BaAg2MgV2O8 [P-3, No. 147], conduction electrons by HSE06 + spin-orbit coupling -> maximum PF/τ at 300 K 9.5 ×10¹⁰ W/(m K² s), maximum PF/τ at 600 K 14 ×10¹⁰ W/(m K² s), maximum PF/τ at 900 K 15 ×10¹⁰ W/(m K² s)
beta-VO(PO4), 300 K by r2SCAN -> grain-interior phonon thermal conductivity parallel to a at 100 nm grain size 2.5 W m⁻¹ K⁻¹, phonon thermal conductivity in the b direction inside one 100 nm grain 7.2 W m⁻¹ K⁻¹, c-axis lattice thermal conductivity of a single 100 nm grain 2.7 W m⁻¹ K⁻¹
Bi2CoO3(SO4) [Pbcm, No. 57] by HSE06 -> high-frequency dielectric constant ε∞ 3.92, optical refractive index 1.98, linear birefringence 0.124, reflectivity below the band gap 0.108, αe 17.6 Å³ per formula unit
Na2MgSiO4 [Pc, No. 7], 300 K by r2SCAN -> frequency at which the normalised accumulated lattice thermal conductivity for 100 nm crystallites reaches 50% 79 cm^-1, frequency at which the normalised accumulated lattice thermal conductivity for 100 nm crystallites reaches 90% 198 cm^-1